When a Cd_Mn center in MnZn₂WO₆ (R3) (1 in 4) is calculated with PBEsol (remark: not the ground state), the computed widest gap near the Fermi level is 0.776 eV and the computed gap between filled and empty levels is 0.776 eV.
When a Vac_Zn⁰ center (site 1 of 2) in MgZn₃O₄ (Cmcm) (32-atom cell) is calculated with r2SCAN, the mean outward shift of the defect site's first shell of neighbours is 0.227 Å and the largest shift of a host atom is 0.304 Å.
When a Gaᵢ⁰ center in ScGaO₃ (R3) (40-atom cell, from the pure elements) is calculated with HSE06 (remark: doubtful: it includes the strain energy of another functional's geometry), the defect formation energy is 3.82 eV.
We ran PBEsol on Sr₂HgAsSb (Cmc2₁) (remark: without LO-TO splitting) and found that its top optical phonon is 165 cm-1.
When a Mn_Fe center in FeSO₄F (C2/c) (1 in 4) is calculated with r2SCAN+rVV10 (remark: not the ground state), the substitution energy is -0.96 eV.
When YVGe (P4/nmm) is calculated with MACE-MPA-0 (machine-learned potential), the bulk modulus is 71 GPa.
We ran r2SCAN+rVV10 on Ir substituting for Ru in Ba2LaRuO6 (P-1) (1 in 4) (remark: not the ground state) and found that its net spin moment of the cell is 11 μB and its largest spin moment on one atom is 1.811 μB.
When a Vac_Sn⁰ center in Sn₂Se₃ (R-3m) (35-atom cell) is calculated with GAM, the density of states within about 0.4 eV of the Fermi level is 0.329 states/eV per atom.
We ran rev-vdW-DF2 on a nanosheet of ScTaS₄ (P2/m) (2 layers) and found that its electron affinity is 6.13 eV.
We ran BLYP on Rb2CoF4 (I4/mmm) and found that its computed band gap is 0.00 eV.
We ran PBEsol on the (100) surface of Cd4HgO5 (C2/m) (19.3 Å film) and found that its work function is 4.83 eV.
We ran PBEsol on the (010) OsBiSe surface (P2₁/c) (9.6 Å film) and found that its work function is 4.53 eV.
When a W_Ge center in Zr₃GeO₈ (I-42m) (1 in 4) is calculated with PBEsol, the substitution energy is 1.51 eV.
When an Auᵢ⁰ center in Pd₃Au₁₂In (P4/mmm) (32-atom cell) is calculated with r2SCAN, the largest shift of a host atom is 1.457 Å.
We ran HSE12s+SOC on the (001) IrBiSe surface (P2₁3) (9.4 Å film) and found that its ionization energy is 4.75 eV.
We ran rev-vdW-DF2 on a sheet of Sn2PtS6 (R-3) (1 layer) and found that its cleavage energy is 0.29 J/m2.
We ran HSE06 on the (11-20) HfZrAsP surface (P-3m1) (7.4 Å film) and found that its work function is 3.98 eV.
We ran r2SCAN on Cd₃Zn₂Se₃TeS (Cm) and found that its volume is 26.6 Å³/atom.
We ran HSE06 on ZnVO₃ (P-1) and found that its energy of formation is -2.13 eV/atom.
We ran HISS on SrTa₃O₆ (R3m) and found that its density of states within about 0.4 eV of the Fermi level is 0.273 states/eV per atom.
We ran PET-OMat-S+D3(BJ) (machine-learned potential) on a Hg_Cd center (site 1 of 3) in Cd₃ZnTe₄ (Pm) (1 in 12) and found that its substitution energy is 0.56 eV.
When AuCu (Pmma) is calculated with PBEsol, the density of states within about 0.4 eV of the Fermi level is 0.283 states/eV per atom.
We ran r2SCAN+SOC on Bi₃TeSe₃ (P2₁/m) and found that its density of states within about 0.4 eV of the Fermi level is 0.306 states/eV per atom.
When a Nb_Ti center in Ti₆Rh₇Al₁₆ (Fm-3m) (1 in 6) is calculated with rSCAN (remark: doubtful: it includes the strain energy of another functional's geometry), the substitution energy is -0.05 eV.